Computed values

We ran phonons alone in r²SCAN, at 300 K on BaCu<sub>9</sub>Au<sub>4</sub> [#140] and found that its electronic mean free path ℓ at T = 300 K calculated with r²SCAN is 14.9 nm.
We ran phonons alone in r²SCAN, at 300 K on PdCu<sub>5</sub>Zn<sub>6</sub> [#164] and found that its electronic mean free path ℓ at T = 300 K calculated with r²SCAN is 13.4 nm.
When NbB<sub>2</sub> [#141] is calculated with phonons alone in r²SCAN, at 300 K, the electronic mean free path ℓ at T = 300 K calculated with r²SCAN is 7.1 nm.
When Sc<sub>3</sub>N<sub>2</sub> [#164] is calculated with phonons alone in r²SCAN, at 300 K, the electronic mean free path ℓ at T = 300 K calculated with r²SCAN is 10.0 nm.
When DyScHfRu3 [P4mm] is calculated with phonons alone in r²SCAN, at 300 K, the electronic mean free path ℓ at T = 300 K calculated with r²SCAN is 19.4 nm.
We ran phonons alone in r²SCAN, at 300 K on Ni<sub>3</sub>In<sub>2</sub>Sn [#191] and found that its electronic mean free path ℓ at T = 300 K calculated with r²SCAN is 14.2 nm.
We ran phonons alone in r²SCAN, at 300 K on TiV<sub>2</sub>AlC<sub>2</sub> [#194] and found that its electronic mean free path ℓ at T = 300 K calculated with r²SCAN is 10.9 nm.
We ran phonons alone in r²SCAN, at 300 K on LaInTe [P4/nmm] and found that its electronic mean free path ℓ at T = 300 K calculated with r²SCAN is 2.3 nm.
We ran phonons alone in r²SCAN, at 300 K on Hf2CH2 [P-3m1] and found that its electronic mean free path ℓ at T = 300 K calculated with r²SCAN is 27.8 nm.
When Sc<sub>3</sub>ZrH<sub>4</sub>S<sub>2</sub> [#156] is calculated with phonons alone in r²SCAN, at 300 K, the electronic mean free path ℓ at T = 300 K calculated with r²SCAN is 6.4 nm.
When Zr4N3 [P63/mmc] is calculated with phonons alone in r²SCAN, at 300 K, the electronic mean free path ℓ at T = 300 K calculated with r²SCAN is 3.4 nm.
When LiCuAs [#216] is calculated with phonons alone in r²SCAN, at 300 K, the electronic mean free path ℓ at T = 300 K calculated with r²SCAN is 9.8 nm.